{"compound": "the reaction cyclo[CH2CH2CH2CH2CH2]* → cyclo[CH2CH2CH2CH2CH]* + H* on Al/Rh-terminated RhAl(110)", "method": "harmonic transition-state theory on RPBE//rev-vdW-DF2", "log10 kb (s⁻¹ per site, unit coverages) at 300 °C": 10.4, "log10 of the reactive sticking probability at 300 °C": -14.1}
{"compound": "elementary step Zn(C₂H₅)Cl* + * → ZnCl* + C₂H₅* on Rh(111)", "method": "harmonic transition-state theory on RPBE//rev-vdW-DF2", "remark": "only an estimate, as no saddle converged; a reactant or product has no intact minimum", "log10 kb (s⁻¹ per site, unit coverages) at 300 °C": 4.6}
{"compound": "elementary step C₂H₂_ad → 2 CH_ad on Ir(111) with a B precoverage of 23.3 × 10¹⁴ atoms/cm²", "system": "simulation cell of 1.03 nm² in the surface plane", "method": "harmonic transition-state theory on rev-vdW-DF2", "remark": "this method missed its lab check on clean surfaces' barriers; the surface itself rearranges; the layer rearranges into a lower form than its reference; the saddle has no imaginary mode on a rigid slab; the layer rearranges into a higher form than its reference, and a lower one may exist; the search may have missed a lower arrangement of the layer", "log10 kb (s⁻¹ per site, unit coverages) at 300 °C": -8.1}
{"compound": "reaction HCOOH* → HCO* + OH* on Ru(10-15) precovered with 0.6 cymene per nm²", "system": "1.69 nm² cell, cymene: p-cymene", "method": "harmonic transition-state theory on r2SCAN+rVV10//rev-vdW-DF2", "remark": "the same calculation in rev-vdW-DF2 missed its lab check on clean surfaces' barriers; the search may have missed a lower arrangement of the layer", "log10 kb (s⁻¹ per site, unit coverages) at 300 °C": -1.7}
{"compound": "hydrogenation of the surface acac ligand to Hacac* by CH₃CH₂OH*, leaving CH₃CH₂O*, on Ni(111)", "system": "Hacac: acetylacetone (enol), acac: acetylacetonate", "method": "harmonic transition-state theory on rev-vdW-DF2", "remark": "this method missed its lab check on barriers", "log10 kb (s⁻¹ per site, unit coverages) at 300 °C": 11.3}
{"compound": "adsorbed NH₃ + adsorbed Cl → adsorbed NH₂ + adsorbed HCl on Si-terminated tetragonal MoSi₂(112)", "method": "harmonic transition-state theory on optB88-vdW//rev-vdW-DF2", "remark": "the same calculation in rev-vdW-DF2 missed its lab check on barriers", "log10 kb (s⁻¹ per site, unit coverages) at 300 °C": 12.5}
{"compound": "breakdown of Al(CH₂CHCH₂)(CH₃)₂ already adsorbed on Al/Co-terminated CoAl(110) into Al(CH₃)₂* and CH₂CHCH₂*", "method": "harmonic transition-state theory on rev-vdW-DF2", "remark": "this method missed its lab check on barriers; only an estimate, as no saddle converged", "log10 kb (s⁻¹ per site, unit coverages) at 300 °C": 11.5, "log10 of the reactive sticking probability at 300 °C": 0.0}
{"compound": "reaction cyclo[CH(SiCl3)CHCHCHCH]* → cyclo[CH(SiCl2)CHCHCHCH]* + Cl* on Si-terminated C49-TiSi2(021) (axes a < c < b)", "method": "harmonic transition-state theory on RPBE//rev-vdW-DF2", "remark": "DFT didn't follow the whole path", "log10 kb (s⁻¹ per site, unit coverages) at 300 °C": -4.6, "log10 of the reactive sticking probability at 300 °C": -21.9}
{"compound": "H₂* dissociation to 2 H* on CH₂CHCH₂/Mo(110) at a coverage of 1.8 CH₂CHCH₂/nm²", "system": "simulation cell of 1.12 nm² in the surface plane", "method": "harmonic transition-state theory on optB88-vdW//rev-vdW-DF2", "remark": "the same calculation in rev-vdW-DF2 missed its lab check on clean surfaces' barriers", "log10 kb (s⁻¹ per site, unit coverages) at 300 °C": 4.0, "decadic logarithm of the reactive sticking coefficient at 300 °C in the absence of blocking by the layer": 0.0}
{"compound": "hydrogen loss from adsorbed SiHI₂ (SiHI₂* → SiI₂* + H*) on the Ni/Si-terminated NiSi(010) slab with bulk axes b < a < c", "method": "harmonic transition-state theory on rev-vdW-DF2", "remark": "this method missed its lab check on barriers; the barrier may be far too high, as the path may not begin at the reactant's lowest pose", "log10 kb (s⁻¹ per site, unit coverages) at 300 °C": 3.9}
{"compound": "conversion of the adsorbates Al(N(CH₃)₂)3 and CuI into the adsorbates Al(N(CH₃)₂)3I and Cu on θ-CuAl₂(001) terminated by aluminum", "method": "harmonic transition-state theory on RPBE//rev-vdW-DF2", "remark": "the surface itself rearranges; the saddle is only one stage's, and another may be higher; DFT didn't follow the whole path", "log10 kb (s⁻¹ per site, unit coverages) at 300 °C": 6.4}
{"compound": "reaction W((CH3)3CN)* + O* → W(CH3C(CH2)(CH3)N)* + OH* on W(110)", "method": "harmonic transition-state theory on rev-vdW-DF2", "remark": "this method missed its lab check on barriers; the barrier may be far too high, as the path may not begin at the reactant's lowest pose", "log10 kb (s⁻¹ per site, unit coverages) at 300 °C": 4.4}
{"compound": "elementary step Al(CH₃CH(CH₂)CH₃)2* + TaBr₅* → Al(CH₃CH(CH₂)CH₃)2Br* + TaBr₄* over Al₃Ta(110) with Al termination", "method": "harmonic transition-state theory on r2SCAN+rVV10//rev-vdW-DF2", "remark": "the same calculation in rev-vdW-DF2 missed its lab check on barriers", "log10 kb (s⁻¹ per site, unit coverages) at 300 °C": 0.4}
{"compound": "the reaction Co(CH2CHCH2)(CO)3* → Co(CH2CHCH2)(CO)2* + CO* on Co/Si-terminated CoSi(100) precovered with 3.8 CO per nm²", "system": "1.56 nm² cell", "method": "harmonic transition-state theory on optB88-vdW//rev-vdW-DF2", "remark": "the same calculation in rev-vdW-DF2 missed its lab check on clean surfaces' barriers; an adsorbed state may be short-lived; the barrier may be too high, as the path starts above the reactants' lowest state; an earlier saddle may be higher", "log10 kb (s⁻¹ per site, unit coverages) at 300 °C": -6.6}
{"compound": "reaction HCl* + O* → OH* + Cl* on Mo/N-terminated β-Mo2N(001)", "method": "harmonic transition-state theory on r2SCAN+rVV10//rev-vdW-DF2", "remark": "the same calculation in rev-vdW-DF2 missed its lab check on barriers; no saddle, as the path falls straight to the products", "log10 kb (s⁻¹ per site, unit coverages) at 300 °C": -0.5}
{"compound": "reaction Ni(tmeda)(C2H4)Cl* → Ni(tmeda)Cl* + C2H4* on Al/Ni-terminated NiAl(110)", "system": "tmeda: tetramethylethylenediamine", "method": "harmonic transition-state theory on RPBE//rev-vdW-DF2", "remark": "only an estimate, as no saddle converged", "log10 kb (s⁻¹ per site, unit coverages) at 300 °C": 9.2}
{"compound": "F transfer from Al(CH₃CH(CH₂)CH₃)3F* to the Al/Ir-terminated IrAl(110) surface to give Al(CH₃CH(CH₂)CH₃)3* and F*", "method": "harmonic transition-state theory on RPBE//rev-vdW-DF2", "remark": "the barrier may be far too high, as the path may not begin at the reactant's lowest pose", "log10 kb (s⁻¹ per site, unit coverages) at 300 °C": 6.4}
{"compound": "the reaction Ir(CH3C(O)CHC(CH2)O)(CO)2* → Ir(CO)2* + CH3C(O)CHC(CH2)O* on Si-terminated IrSi(011) (axes b < a < c)", "method": "harmonic transition-state theory on optB88-vdW//rev-vdW-DF2", "remark": "the same calculation in rev-vdW-DF2 missed its lab check on barriers", "log10 kb (s⁻¹ per site, unit coverages) at 300 °C": 0.2}
{"compound": "elementary step SiClI₂* + * → SiI₂* + Cl* on tetragonal WSi₂(112) with Si termination", "method": "harmonic transition-state theory on optB88-vdW//rev-vdW-DF2", "remark": "the same calculation in rev-vdW-DF2 missed its lab check on barriers; a pose with a barely broken bond is lower; no saddle was found on the path", "log10 kb (s⁻¹ per site, unit coverages) at 300 °C": 6.7}
{"compound": "the reaction Ti(C2H5)CpCl2* → Ti(C2H4)CpCl2* + H* on Al-terminated Al3Ti(110)", "method": "harmonic transition-state theory on RPBE//rev-vdW-DF2", "remark": "the barrier may be too low, as DFT didn't follow the whole path; the barrier may be far too high, as the path may not begin at the reactant's lowest pose", "log10 kb (s⁻¹ per site, unit coverages) at 300 °C": 11.0}
{"compound": "CO₂* → CO* + O* on the Si-terminated TaSi₂(10-12) surface", "method": "harmonic transition-state theory on RPBE//rev-vdW-DF2", "remark": "the surface itself rearranges", "log10 kb (s⁻¹ per site, unit coverages) at 300 °C": -3.5}
{"compound": "O₂(a) → 2 O(a) on PtSi(011) (Si termination, b < a < c)", "method": "harmonic transition-state theory on RPBE//rev-vdW-DF2", "remark": "the surface itself rearranges; it probably has a faster way to split; no saddle, as the path falls straight to the products; a reactant or product has no intact minimum", "log10 kb (s⁻¹ per site, unit coverages) at 300 °C": -10.5}
{"compound": "elementary step TiF₄* + AlI₂* → AlFI₂* + TiF₃* on the Al-terminated (110) surface of γ-TiAl", "method": "harmonic transition-state theory on r2SCAN+rVV10//rev-vdW-DF2", "remark": "the same calculation in rev-vdW-DF2 missed its lab check on barriers; the energy of spin polarization is rev-vdW-DF2's; the slab's lower magnetic state isn't used", "log10 kb (s⁻¹ per site, unit coverages) at 300 °C": 12.3}